DFT results

compound	space group	system	method	remark	work function [eV]
Nb5Te4	I4/m	(101) surface, 3.4 Å film	DFT (PBEsol)	-	4.3
RuRhZnSn	F-43m	(110) surface, 4.4 Å film	HISS+SOC	-	4.7
SrTiSn3	P63/mmc	(11-20) surface, 13.8 Å film	HISS	-	4.3
ordered In0.5Ga0.5As(11-20) surface	R-3m	5.8 Å film	DFT (r2SCAN)	-	4.4
MgAgCu2(100) surface	I4/mmm	3.8 Å film	DFT (PBEsol)	-	4.0
YPt4Ge	Pmma	(001) surface, 6.8 Å film	HISS	-	3.6
Mg5Pt6Al	Immm	(001) surface, 18.7 Å film	DFT (r2SCAN)	-	4.2
Y2ScIn2	P4/mbm	(100) surface, 11.7 Å film	DFT (PBEsol)	-	3.4
MgAg2Cu(110) surface	Fm-3m	4.4 Å film	DFT (r2SCAN)	doubtful: the k-mesh, or the interpolation on it, may be too coarse	4.1
SnMoSe4	-	Br-for-Se substitution (next to 2 Mo and 1 Sn) in a sheet, 1 in 24	DFT (r2SCAN)	doubtful	5.5
perovskite CaNbO3(001) surface	-	5.5 Å film	DFT (r2SCAN)	-	2.5
YCu2Ga2(100) surface	P4/nmm	8.1 Å film	r2SCAN+SOC	-	4.1